First-principles data

Formula  Space group  System  Method  Mean outward NN displacement Δr around the defect [Å]  Largest displacement of a host atom [Å]
V2Ru3Ir3  P-6m2  neutral Ru vacancy, 24-atom cell  r²SCAN  0.001  0.166
monoclinic Cd<sub>2</sub>HgZnTe<sub>4</sub>  Pm  Hg<sub>Te</sub> (q = 0) (next to 1 Cd, 1 Hg and 2 Zn), supercell size: 32 atoms  r²SCAN  0.126  1.931
tetragonal TiIrPt<sub>2</sub>  P4/mmm  Ti<sub>Pt</sub> (q = 0), supercell size: 32 atoms  r²SCAN  -0.003  0.103
tetragonal TiAu<sub>8</sub>  I4/mmm  V<sub>Au</sub> (q = 0) (next to 10 Au and 2 Ti), supercell size: 27 atoms  r²SCAN  -0.074  0.185
monoclinic Zr<sub>3</sub>PdNi<sub>3</sub>As<sub>4</sub>  Pm  V<sub>As</sub> (q = 0) (next to 2 Ni, 2 Pd and 3 Zr), supercell size: 33 atoms  r²SCAN  -0.067  0.462
monoclinic Nb<sub>2</sub>MoAl<sub>9</sub>  C2/m  Mo<sub>Al</sub> (q = 0) (site 3 of 5), supercell size: 36 atoms  r²SCAN  -0.024  0.168
Ti4AlGeC2  P-6m2  neutral Al vacancy, 32-atom cell  r²SCAN  0.007  0.032
V6RhCu  Pm-3  neutral Cu vacancy, 32-atom cell  r²SCAN  -0.009  0.010
La2Rh4CuSn3  P-4m2  neutral La vacancy, 30-atom cell  r²SCAN  -0.026  0.326
orthorhombic Sc<sub>5</sub>Pd<sub>2</sub>As  Fmmm  V<sub>Sc</sub> (q = 0) (11-fold site), supercell size: 32 atoms  r²SCAN  -0.090  0.602
trigonal ZrTiN<sub>2</sub>  P-3m1  V<sub>N</sub> (q = 0) (next to 3 Ti and 3 Zr), supercell size: 32 atoms  r²SCAN  0.051  0.148
triclinic Sr<sub>3</sub>PdGa<sub>3</sub>  P-1  V<sub>Sr</sub> (q = 0) (next to 5 Ga and 3 Pd), supercell size: 28 atoms  r²SCAN  -0.099  1.028